According to r²SCAN, the (11-23) surface of V4Mo3Tc in R-3m has a work function of 4.15 eV.
At the r2SCAN+rVV10 level, Ag2Pt3TiSe6 (0001) in P-3m1, No. 164 shows a work function of 4.77 eV.